Calculated properties

pristine Cu(100), ordered monolayer of the thiol C12H10S (R-SH → RS* + ½ H2, R = biphenyl-4-yl) / r2SCAN+rVV10 on rev-vdW-DF2 geometries (remark: this kind of calculation missed its lab check; without the metal adatoms that real thiolates bind) / coverage Γ of lowest E per molecule (tested at 3.94, 4.51 and 5.26): 4.51 molecules/nm²
(-111) face of bare monoclinic HfO<sub>2</sub>, ordered monolayer of the phosphonic acid C6H6F9O3P (R-PO(OH)2 → RPO3H* + H*, R = 1H,1H,2H,2H-perfluorohexyl, H* on a surface anion) / rev-vdW-DF2 (remark: this kind of calculation missed its lab check; at one density or more, protons moved, so the layer isn't quite the equation's product) / optimal packing density in terms of energy per molecule, comparing 2.29 and 3.44: 2.29 molecules/nm²
(001) face of bare monoclinic WO<sub>3</sub>, ordered monolayer of the carboxylic acid C12H24O3 (R-COOH → RCOO* + H*, R = 11-hydroxyundecyl, H* on a surface anion) / optB88-vdW on rev-vdW-DF2 geometries (remark: this kind of calculation missed its lab check; at one density or more, protons moved, so the layer isn't quite the equation's product) / optimal packing density in terms of energy per molecule, comparing 1.84 and 3.69: 3.69 molecules/nm²